ScHfIn6 [P4/mmm] by DFT-r2SCAN → minimum Hf–In interatomic distance 3.16 Å, shortest In–In bond length 3.16 Å, minimum Sc–In interatomic distance 3.17 Å
Mn6AlP4 [P-6m2] by DFT-r2SCAN → minimum Mn–P interatomic distance 2.27 Å, minimum Al–P interatomic distance 2.70 Å
V4O5F7 [P1] by r2SCAN+U → minimum V–O interatomic distance 1.61 Å, minimum V–F interatomic distance 1.88 Å
HfTiGa2 [I41md] by DFT-r2SCAN → shortest Ga–Ga bond length 2.49 Å, minimum Hf–Ga interatomic distance 2.69 Å, minimum Ti–Ga interatomic distance 2.73 Å